Simulation summary

[r²SCAN] aluminum (Al) in Fm-3m, Si_Al–F_Al pair (with F off-center), 108-site cell, d_pair = 3.34 Å, site-to-site distance 4.88 Å, 2 host neighbors in common, CN(F–Al) = 3: change in the relaxation volume on pairing = 0.2 Å³, largest displacement of a host atom = 0.17 Å, Bader charge of Si = -1.65 e, shortest Si-Al distance = 2.74 Å, displacement of Si off the lattice site = 0.10 Å, Bader charge of F = -1.04 e
[LC-ωPBE-D3(BJ)/SMD//B3LYP-D4] cleavage of the Si-N bond in Si(NH2)2(OH)-NHSiH3 (Si3N4 cluster model) by aqueous HF in the presence of acetic acid, explicit solvation by 3 extra waters, 1 molar etchant in preassociated form, associative channel (remark: this method missed its lab check): Gibbs energy of the fourth transition state relative to the separated reactants (2 H transfers, 25 °C) = -11.8 kJ/mol, Gibbs energy of the fourth intermediate relative to the separated reactants (adduct, 25 °C) = -85.7 kJ/mol, Gibbs energy of the fifth transition state relative to the separated reactants (Si-N breaks, 25 °C) = -58.0 kJ/mol, Gibbs energy of the product complex relative to the separated reactants (25 °C) = -94.0 kJ/mol
[GGA-PBEsol] α-quartz SiO2(0001) with 9.7 F per nm², band of the Si-F stretch of F bonded to Si (the lower in wavenumber of 2 such; one mode per cell), slab model with a cell area of 1.4 nm²: mean length of the stretching bonds = 1.583 Å
[harmonic transition-state theory on optB88-vdW//rev-vdW-DF2] the reaction CH2NH* → CH2* + NH* on Si-terminated Mo5Si3(110) (remark: the same calculation in rev-vdW-DF2 missed its lab check on barriers; a much lower path may exist): log10 of the forward rate constant in s⁻¹ (200 °C) = -4.0, log10 of the forward rate constant in s⁻¹ (300 °C) = -0.9, log10 of the forward rate constant in s⁻¹ (400 °C) = 1.3, log10 of the backward rate constant in s⁻¹ (300 °C, per site at unit coverages) = -5.9, log10 of the reaction probability per collision from the gas (300 °C) = -0.4
[a collision-limit estimate on PBE0-D3(BJ)] gas-phase reaction ZnCl2(OH2) → ZnCl2 + H2O (remark: not checked against measurements): log10 of an upper bound on the high-pressure rate constant in s⁻¹ (200 °C) = 9.7, log10 of an upper bound on the high-pressure rate constant in s⁻¹ (300 °C) = 10.6, log10 of an upper bound on the high-pressure rate constant in s⁻¹ (400 °C) = 11.3
[B2GP-PLYP-D3(BJ)//ωB97X-D3(BJ)] gas-phase ion-pair formation e⁻ + SnMeEt → SnEt⁺ + CH3⁻ + e⁻ (remark: not checked against measurements): thermochemical threshold energy at 0 K = 9.02 eV
[rev-vdW-DF2] Ti(CH3)2Cp adsorbed on Si-terminated C54-TiSi2(111) (remark: this method missed its lab check; some starts fell apart, so it may be short-lived): formation energy (against Ti(s), CH4(g) and H2(g)) = 5.41 eV
[r2SCAN+rVV10//rev-vdW-DF2] the reaction CH3Cl* → CH3* + Cl* on Rh(211) (remark: not checked against measurements; the slab's lower magnetic state isn't used): reaction energy (each species adsorbed separately) = -1.73 eV
[rev-vdW-DF2] bond scission of adsorbed SiCl2N(CH3)2 that gives N(CH3)2* and SiCl2* on the Si-terminated (10-12) surface of TaSi2 (remark: not checked against measurements): reaction energy (each species adsorbed separately) = 0.30 eV
[r²SCAN] amorphous InGaZnO4 (cooled at 270 K/ps), O atom (bonded to 1 In and 2 Ga; 3.64 Å from the defect) at interstitial H (charge -1; as a hydroxyl; nearest metals Ga at 2.2 Å, Ga at 2.3 Å, Ga at 2.6 Å, Zn at 2.7 Å and Ga at 2.8 Å) (remark: not checked against measurements; a learned potential made the glass; metals trap two of the electrons, and in HSE06 such forms are almost never as stable as charge +1; includes a lasting rearrangement of the glass; without the cell's charged background, about 0.2 eV higher per unit of positive charge; with the core hole its sign may differ): initial-state O 1s binding-energy shift (relative to its element's mean in the defect-free film) = -0.20 eV, initial-state O 1s binding-energy shift (relative to the same atom without the defect) = 0.00 eV
[RPBE//r2SCAN+rVV10] F-covered amorphous HfO2 (6.7 F atoms/nm²), reaction HfCl3* + F* + HCl(g) → HfCl4* + HF(g) at a top Hf atom (originally bonded to 5 F and 1 O), in-plane supercell area: 1.19 nm2 (remark: not checked against measurements; a state may be metastable; one patch of a glass that a learned potential made; the surface is metastable, as it has a lower form): reaction energy of the ligand's uptake = 0.25 eV
[r2SCAN+rVV10] hydroxylated α-Al2O3(0001) slab bearing 15.3 bridging OH per square nanometer of surface, band of the antisymmetric Mo-F stretch of F bonded to Mo (4 modes per cell) at the reacting site before the step O-MoF5* + H2O → O-MoF4(OH)* + HF (earlier: MoF6 binds at O-H and loses F as HF), slab model with a cell area of 1.4 nm² (remark: less sure, as it couples to atoms that were held): share of the named motion in the band = 69 %
[r²SCAN] O-deficient, Mg-doped monoclinic HfO2 (P21/c), 9.38% of cation sites holding Mg and 4.69% of O sites empty for charge neutrality, cell and ions relaxed to zero stress, single Hf29Mg3O61 SQS cell (remark: not checked against measurements): shortest edge of the pseudocubic cell = 5.126 Å, middle edge of the pseudocubic cell = 5.135 Å, longest edge of the pseudocubic cell = 5.285 Å
[rev-vdW-DF2 + harmonic transition-state theory] outward migration of carbon at the Al/Ni-terminated (110) surface of NiAl, C coverage 1.4 nm⁻², lowest-energy subsurface site (depth ≤ 2.15 Å) → lowest-energy adsorption site (remark: not checked against measurements): log10 of the rate constant in s⁻¹ (200 °C) = 12.4, log10 of the rate constant in s⁻¹ (300 °C) = 12.5, log10 of the rate constant in s⁻¹ (400 °C) = 12.6
[PBEsol (partly with r2SCAN force constants) + T-matrix and Boltzmann transport] wurtzite GaN in P63mc, Se on N's site, charge +1, no free-carrier scattering, 1e20 defects/cm³, averaged over directions (remark: the same calculation in r2SCAN missed its lab check on dopants that give free carriers): lattice thermal conductivity at 300 K (with only the defect's mass change) = 156 W/(m K)
[harmonic transition-state theory on r2SCAN+rVV10//rev-vdW-DF2] reaction CpH* → (Cp)* + H* on Ni/Si-terminated NiSi(010) (axes b < a < c) (remark: the same calculation in rev-vdW-DF2 missed its lab check on barriers): log10 of the forward rate constant in s⁻¹ (200 °C) = 4.6, log10 of the forward rate constant in s⁻¹ (300 °C) = 6.2, log10 of the forward rate constant in s⁻¹ (400 °C) = 7.3, log10 of the backward rate constant in s⁻¹ (300 °C, per site at unit coverages) = 4.8, log10 of the reaction probability per collision from the gas (300 °C) = 0.0